Computed values

Compound	Symmetry	Theory	Remark	Energy of mixing from HfZrS4 and SnZrS4 in the P2/m structure [meV/atom]
hafnium tin zirconium sulfide HfSn3Zr4S16	C2/m, no. 12	LDA	doubtful: it includes the strain energy of another functional's geometry	8.109
HfSnZr2S8	P2/m	r2SCAN+rVV10	-	14.14